Computed values

r²SCAN+rVV10 predicts that CuGeAsTe (R3m, #160) has an energy of the cheapest swap of two unlike atoms of 0.48 eV.
r2SCAN meta-GGA gives FeNi₂ (Immm, #71) an energy of the cheapest swap of two unlike atoms of 0.20 eV.
r²SCAN+rVV10 gives Cu3AsTe4 (I-42m) an energy of the cheapest swap of two unlike atoms of 0.96 eV.
r2SCAN meta-GGA predicts that Ti₂MnOs (Fm3̄m, #225) has an energy of the cheapest swap of two unlike atoms of 0.00 eV.
r2SCAN meta-GGA predicts that HfCo₂Al₅ (I4/mmm, #139) has an energy of the cheapest swap of two unlike atoms of 1.87 eV.
r2SCAN meta-GGA predicts that Mn2Al (I4/mmm) has an energy of the cheapest swap of two unlike atoms of 0.40 eV.
r2SCAN meta-GGA predicts that Ta5Ge (Cmmm) has an energy of the cheapest swap of two unlike atoms of 0.68 eV.
r2SCAN meta-GGA predicts that Ga₂SbP (P4̄m2, #115) has an energy of the cheapest swap of two unlike atoms of 1.85 eV.